Simulation summary

With r2SCAN, we obtain for substitutional N on the Si site at the interstitial-type Frank partial dislocation in Si (Fd-3m, no. 227) (Burgers vector 1/3⟨111⟩, line along ⟨110⟩, fault plane (111), core structure: 5/7 ring, with every atom fourfold, one defect per 15.4 Å of line) a distance from N to its nearest atom (at the core, charge 0) of 1.77 Å, a Löwdin charge of N (at the core, charge 0) of -0.91 e, a Hirshfeld moment of N (at the core, charge 0) of 0.01 μB, a distance of its best site from the core's centre (charge 0) of 1.7 Å and an excess Voronoi volume of its best site in the clean core (charge 0) of -3.9 %.

With PBEsol, we obtain for N on an interstitial site at the 90° (edge) 1/2⟨110⟩ dislocation in Al (Fm-3m, no. 225) (dislocation with b = 1/2⟨110⟩ lying along ⟨112⟩ in the (111) slip plane, defect–image distance 9.8 Å along the line) a distance from N to its nearest atom (in the bulk) of 1.87 Å and a Löwdin charge of N (in the bulk) of -0.94 e.

Calculations on interstitial N at the 1/2⟨110⟩ edge dislocation in Ni (Fm-3m) (Burgers vector 1/2⟨110⟩, line along ⟨112⟩, glide plane (111), one defect per 8.7 Å of line) with RPBE yield a distance from N to its nearest atom (in the bulk) of 1.85 Å, a Löwdin charge of N (in the bulk) of -0.92 e and a Hirshfeld moment of N (in the bulk) of 0.01 μB.

Calculations on N on O's site at the threading screw (c-type) dislocation in ZnO (P63mc) (Burgers vector [0001], line along [0001], lowest core structure found, one defect per 10.4 Å of line) with r2SCAN yield a distance from N to its nearest atom (in the bulk, charge 0) of 1.95 Å, a Löwdin charge of N (in the bulk, charge 0) of -1.40 e, a Hirshfeld moment of N (in the bulk, charge 0) of 0.48 μB and a relaxation volume (in the bulk, charge 0) of 0.2 Å³.

With r2SCAN, we obtain for N_C at an a-type edge threading dislocation in SiC (P63mc, no. 186) (4H stacking, [0001] line with b = 1/3⟨11-20⟩, glide on (1-100), lowest-energy reconstruction found for the core, single defect per 10.1 Å length of dislocation) a distance from N to its nearest atom (in the bulk, charge +1) of 1.91 Å and a Löwdin charge of N (in the bulk, charge +1) of -0.86 e.

With r2SCAN, we obtain for nitrogen interstitial at the I_2 intrinsic stacking fault on the (0001) plane in Ti (P63/mmc, no. 194) a distance from N to its nearest atom (on the lowest site in the fault) of 2.053 Å, a distance from N to its nearest atom (far from the fault) of 2.056 Å and a relaxation volume (far from the fault) of 4.3 Å³.